DFT results

tetragonal Zr5Cu3 in P4/mmm, neutral O in an interstitial position, Zr-rich limit, 32-atom supercell; HSE06 hybrid DFT (remark: doubtful: it includes the strain energy of another functional's geometry); formation energy: -4.4 eV
Hf4VN4 in I4/m; DFT (PBEsol) (remark: without LO-TO splitting); highest zone-center phonon frequency: 632 cm-1
trigonal MnSeF in P3m1, sheet, 1 monolayer; r2SCAN meta-GGA; net magnetic moment: 1.3 μB/atom
tetragonal Al4PAs3 in P-4m2, Sn substitutional on P, substituted fraction x = 1/4; r2SCAN meta-GGA; lattice constant a: 3.995 Å; lattice constant c: 11.44 Å; mean distance from the doped site to its 4 nearest neighbours: 2.622 Å; change in volume per atom: 2.439 %
trigonal PtCuAl in P-3m1, neutral Cu-site vacancy (site 2 of 2), supercell size: 36 atoms; DFT (PBEsol); density of states within about 0.4 eV of the Fermi level: 0.338 states/eV per atom
InAlNSb in P3m1; r2SCAN meta-GGA (remark: doubtful); mean Fermi velocity: 4.503 10⁵ m/s
hexagonal ScCuGe in P-62m; r2SCAN meta-GGA; density of states within about 0.2 eV of the Fermi level: 0.152 states/eV per atom
orthorhombic Hf3V2W4 in Immm; r2SCAN meta-GGA; density of states within about 0.4 eV of the Fermi level: 0.989 states/eV per atom; energy of mixing from Hf5W4 and V5W4 in the I4/mmm structure: 10.01 meV/atom
orthorhombic LaRh6In5 in Cmmm; HISS; computed band gap: 0.0 eV
orthorhombic bismuth vanadate (BiVO4) in Pbcn; rMS-RPBEl (remark: doubtful: it includes the strain energy of another functional's geometry); formation energy: -1.7 eV/atom
(1 0 0)-oriented tetragonal SrPdSi3 surface in I4mm, 10.7 Å thin film; r2SCAN meta-GGA; mean distance to the nearest neighbour: 2.578 Å; distance between the film's outermost nuclei: 8.614 Å; shortest distance between two atoms: 2.347 Å
tetragonal LaZr2Ir2 in I4/mmm; DFT (PBEsol); elastic constant C33: 181.1 GPa; elastic constant C44: 23.62 GPa; Poisson's ratio (Hill average): 0.385; longitudinal speed of sound in a polycrystal: 4.146 km/s; transverse speed of sound in a polycrystal: 1.794 km/s; elastic Debye temperature: 214.6 K
tetragonal K2TlVSe4 in I-42m; PET-MAD-S 1.6 (machine-learned potential); formation energy: -1.1 eV/atom
Ta2NbCN2 in P3m1, B substituting for N (next to 6 Ta), 1 in 8; optB86b-vdW (remark: doubtful: it includes the strain energy of another functional's geometry); substitution energy: 3.6 eV
Sc2Pd9Te in P4/mmm, Se substituting for Te, 1 in 4; HSE06 hybrid DFT; density of states within about 0.4 eV of the Fermi level: 0.322 states/eV per atom
rhombohedral Hg2SeTe in R3m, Ag substitutional on Hg (next to 4 Te), substituted fraction x = 1/16; DFT (PBEsol); substitution energy: 0.4 eV
(1 0 1)-oriented tetragonal Pd5Ni surface in P4/mmm, 5.3 Å thin film; PBEsol+SOC; net magnetic moment: 0.4 μB/atom
trigonal Bi2STeCl2 in P3m1, O substitutional on Cl (site 1 of 2), substituted fraction x = 1/8; PBEsol+SOC (remark: doubtful: the moment doesn't fit the electron count, so bands are partly filled on this k-mesh); net spin moment of the cell: 0.582 μB; largest spin moment on one atom: 0.200 μB; largest orbital moment on one atom, in size: 0.016 μB
orthorhombic Y5Ir2Sb in Fmmm, neutral Y-site vacancy (3-fold site), supercell size: 32 atoms; DFT (PBEsol); density of states within about 0.4 eV of the Fermi level: 0.856 states/eV per atom
tetragonal CuIn3As2Se2 in P-4m2; r2SCAN meta-GGA; lattice constant a: 4.247 Å; lattice constant c: 11.78 Å
cubic TiAgCu4 in F-43m, Zn substitutional on Cu, substituted fraction x = 1/16; r2SCAN meta-GGA; density of states within about 0.4 eV of the Fermi level: 0.545 states/eV per atom
orthorhombic tin monosulfide (SnS) in P2_12_12_1, (0 0 1) face, 19.4 Å thin film; SevenNet-0 (machine-learned potential); surface energy: 0.1 J/m2
Zr4InSiC2 in P-6m2, neutral Zr vacancy (site 2 of 2), 32-atom cell; optPBE-vdW; density of states within about 0.4 eV of the Fermi level: 0.444 states/eV per atom
rhombohedral Ta8GeS15 in R3m; rVV10; density of states within about 0.4 eV of the Fermi level: 0.543 states/eV per atom
(1 0 0)-oriented tetragonal Mg4Zr5 surface in I4/mmm, 14.1 Å thin film; DFT-LDA; density of states within about 0.2 eV of the Fermi level: 1.228 states/eV per atom
trigonal Ca2NiC2 in P-3m1; PBEsol+DMFT; largest lasting moment of a d shell in the paramagnet: 0.034 μB; largest instantaneous moment of a d shell: 0.949 μB; mass enhancement of the quasiparticles: 1.021
D03-ordered triiron aluminide, Co substitutional on Al, substituted fraction x = 1/8; EV93; density of states within about 0.4 eV of the Fermi level: 0.828 states/eV per atom; spin polarisation near the Fermi level: -39.72 %; net spin moment of the cell: 52.18 μB; largest spin moment on one atom: 2.388 μB
(0 0 1)-oriented cubic PtGeTe surface in P2_13, 9.4 Å thin film; HSE06 hybrid DFT (remark: doubtful: it includes the strain energy of another functional's geometry); surface energy: 0.8 J/m2
TaW6Al in P4/mmm, Si substituting for Al, 1 in 4; r2SCAN meta-GGA; substitution energy: 0.1 eV
cubic CoPt3 in Pm-3m, Ni substitutional on Co, substituted fraction x = 1/8; DFT (PBEsol) (remark: doubtful); substitution energy: -0.2 eV
orthorhombic hafnium oxide (HfO2) in Pmn2_1, (1 0 0) face, 8.5 Å thin film; HSE06 hybrid DFT (remark: doubtful: two programs disagree under PBEsol); computed band gap: 4.5 eV; vs experiment: bulk HfO2 (phase not stated): band gap 5.8 eV
(1 0 0)-oriented tetragonal NbMo4 surface in I4/m, 3.5 Å thin film; HISS; computed band gap: 0.0 eV